PBEsol+D3(BJ) run on AlGaSSe2 (#9) finished: harmonic mean of the directional hole effective masses = 0.483 m₀
rVV10 run on InAlO3 (#36) finished: harmonic mean of the directional hole effective masses = 1.836 m₀, polycrystalline shear modulus in the Voigt-Reuss-Hill approximation = 40.68 GPa, Young's modulus (Voigt–Reuss–Hill average) = 102.4 GPa, Poisson's ratio (Voigt–Reuss–Hill average) = 0.259
PBEsol run on AuBC4N4 (P-43m) (remark: doubtful) finished: harmonic mean of the directional hole effective masses = 2.791 m₀
r2SCAN run on Cs2MgBrClI2 (#71) (remark: doubtful) finished: harmonic mean of the directional hole effective masses = 1.247 m₀
LDA run on RbTlHfF6 (P312) finished: harmonic mean of the directional hole effective masses = 4.372 m₀
WC run on Cu2GaAlSe2S2 (#1) finished: harmonic mean of the directional hole effective masses = 0.379 m₀, E_mix (ref. Cu2GaAlSe4 and Cu2GaAlS4, both I-4) = 1.577 meV/atom
HSE06 run on Rb2Li2SeTe (#99) (remark: doubtful) finished: harmonic mean of the directional hole effective masses = 0.845 m₀
r2SCAN run on Cs2AuSb (Cmcm) finished: harmonic mean of the directional hole effective masses = 1.267 m₀
PBEsol run on Ba2Ca2P2O (#139) finished: harmonic mean of the directional hole effective masses = 0.229 m₀, polycrystalline shear modulus in the Voigt-Reuss-Hill approximation = 34.57 GPa, Young's modulus (Voigt–Reuss–Hill average) = 85.29 GPa, elastic modulus C11 = 116.3 GPa, elastic modulus C12 = 32.25 GPa
rVV10 run on MgMoO4 (C2/c) (remark: doubtful) finished: harmonic mean of the directional hole effective masses = 1.450 m₀
v2-sregTM run on CsLiTeO4 (#216) (remark: doubtful) finished: harmonic mean of the directional hole effective masses = 2.502 m₀
r2SCAN run on PbGe4SSe4 (#160) finished: harmonic mean of the directional hole effective masses = 0.284 m₀, polycrystalline shear modulus in the Voigt-Reuss-Hill approximation = 21.23 GPa, Young's modulus (Voigt–Reuss–Hill average) = 52.72 GPa, elastic modulus C11 = 92.90 GPa, elastic modulus C12 = 25.43 GPa
r2SCAN run on InGaSSe2 (#9) finished: harmonic mean of the directional hole effective masses = 0.519 m₀, highest zone-center phonon frequency of the computed cell = 371.7 1/cm, E_mix (ref. In2SSe2 and Ga2SSe2, both I41md) = -2.972 meV/atom
r²SCAN+D3(BJ) run on Mg2Al2S3Te2 (#164) finished: harmonic mean of the directional hole effective masses = 0.371 m₀
PBEsol run on YAgS2 (#10) finished: harmonic mean of the directional hole effective masses = 0.413 m₀, polycrystalline shear modulus in the Voigt-Reuss-Hill approximation = 23.00 GPa, Young's modulus (Voigt–Reuss–Hill average) = 61.40 GPa, Poisson's ratio (Voigt–Reuss–Hill average) = 0.335, polycrystalline P-wave velocity = 4.368 km s⁻¹, transverse elastic wave velocity in the polycrystal = 2.176 km s⁻¹
MS2 run on YVSe4 (I41/amd) finished: harmonic mean of the directional hole effective masses = 0.923 m₀